DFT-PBEsol run on monoclinic Mg2Be4PN3 (Cm) finished: volume = 9 A^3/atom
PBE+D3(BJ) run on Janus PtSSe (P3m1) finished: unit cell dimension a = 3.677 angstrom, cell parameter along the c axis = 4.708 angstrom
PET-OMat-S (machine-learned potential) run on rhombohedral Al5PAs4(11-20) surface (R3m), film thickness 6.0 Å finished: surface formation energy = 0.8 J m⁻²
DFT-PBEsol run on orthorhombic Co2Cu3(001) surface (Immm), film thickness 6.1 Å finished: magnetic moment per atom = 0.7 Bohr magnetons per atom